Computed values

ZrS2, sheet; HSEsol; electron affinity: 5.1 eV
TiPtSiGe (Pmc21, no. 26), +1.5% isotropic strain within the (001) plane; PBEsol (remark: doubtful: it relaxed to a cell whose proportions differ from the given one's by over 8%); density of states within about 0.2 eV of the Fermi level: 0.657 states/eV per atom; energy relative to the unstrained cell: 3.775 meV/atom; mean in-plane stress, positive in tension: 2.411 GPa
Fe3Co2Ni (Cmmm); EAM (force field) (remark: doubtful: it relaxed to a cell whose proportions differ from the given one's by over 8%); volume: 11 Å³ per atom
cubic perovskite thallium manganese fluoride; PBEsol; volume: 15 Å³ per atom
intermetallic MgMn6Sn6 (P6/mmm, no. 191), FM state; r2SCAN; magnetic moment: 1.3 μB per atom
Fe2ZrO5 (iron zirconium oxide) (Cmcm, no. 63); PBE+U; formation energy: -2.5 eV per atom
Y2Sc4AlN7 (Imm2), +2% uniaxial strain along [100]; PBE; volume: 12 Å³ per atom
A15 V3Co, -0.8% isotropic strain within the (001) plane; PBEsol; volume: 12 Å³ per atom